Calculated properties

Compound, Symmetry, Functional, Result
lanthanum aluminum germanide, No. 109, r²SCAN+rVV10, density 5.66 g/cc; formation energy with respect to competing phases -69 meV/atom; E_coh per atom 4.83 eV per atom; DOS at the Fermi level 0.11 per eV per atom
YCuPb, No. 186, DFT-r2SCAN, magnetic moment 0.00 Bohr magnetons per atom
B2 TiRu, Pm-3m, DFT-r2SCAN, G 118 GPa; tensile modulus 303 GPa
ilmenite-type NaNbO3, R-3, r²SCAN+rVV10, G 45 GPa; tensile modulus 116 GPa
BaPd3Si, No. 74, r²SCAN+rVV10, formation energy per atom -0.70 eV per atom
Zn15BeO16, No. 8, DFT (LDA), magnetic moment 0.00 Bohr magnetons per atom
(22-1)-oriented Sr3La(CN2)2F5 surface, No. 8, DFT-r2SCAN, surface energy σ 0.73 J m⁻²
(041)-oriented Na3Au2Bi3 surface, No. 63, DFT-r2SCAN, workfunction 3.22 eV